{"formula": "Ag2PbS2Te", "sg": "Imm2", "xc": "DFT (PBEsol)", "compression modulus [GPa]": 52}
{"formula": "Ti-Rh compound Ti₅Rh₃", "sg": "#229", "xc": "PET-OMAD-S (machine-learned potential)", "compression modulus [GPa]": 167}